Formula, Symmetry, Theory, Compression modulus [GPa]
Fe₄TbSi₂, No. 58, r2SCAN, 134
Sn₂Nb₃Ti₃, No. 155, r2SCAN, 143
PbSn4Te5, I4/mmm, r2SCAN+rVV10, 46
Sb₄Te₃, No. 166, r2SCAN+rVV10, 34
VMg₂N₃, No. 36, r2SCAN+rVV10, 135
ScCrOTe2, P-1, r2SCAN, 28
AlZn₂Ti₅, No. 139, r2SCAN, 114
BaCs₄I₅, No. 166, r2SCAN, 11